Simulation summary

formula; system; method; remark; energy of the initial state relative to the neutral dangling bond alone and H2 in the gas [eV]; reaction energy from separated reactants to separated products [eV]
a Si dangling bond (backed by three Si) near the interface of SiO2 on Si(001) (model 3); 0.8 Å into the Si from interface 2, total charge 0, reaction: Si• + H2 → Si-H + H; r2SCAN+rVV10; "one path at one site in one model; the same calculation in HSE06 missed its lab check"; 0.16; 1.25